Computed values

| Crystal | Space group | System | Functional | Remark | Work function Φ [eV] |
|---|---|---|---|---|---|
| Ag₈Sb (silver antimonide) | I4/mmm, #139 | (100) facet, 8.7 Å film | HSE06 | doubtful | 4.23 |
| Mg-Rh-Au compound Mg₂RhAu | P4/mmm, #123 | (110) facet, 11.4 Å film | MS-B86bl | - | 4.26 |